Q: What does r2SCAN give for trigonal Al₆As₃In₂P₅ [P3m1, No. 156]?
A: The unit cell dimension a is 3.988 Å and the c lattice constant is 26.31 Å.

Q: What does PBEsol give for trigonal BiBr₆CsGe [P312, No. 149]?
A: The unit cell dimension a is 7.252 Å and the c lattice constant is 8.041 Å.